Calculated properties

PBEsol (partly with r2SCAN force constants) + T-matrix predicts that a nitrogen interstitial (N<sub>i</sub>) in zincblende SiC (net charge: +1, number of unpaired electrons: 2) (remark: not checked against measurements; the defect's scattering is probably a little low; a charged defect's resonance can depend on the cell's size; leaves out scattering by the defect's spin or reorientation; from a small supercell, whose images affect the defect strongly) has a lowest resonant phonon-scattering frequency (sharp or broad, from the scattering phase shifts) of 4.7 THz.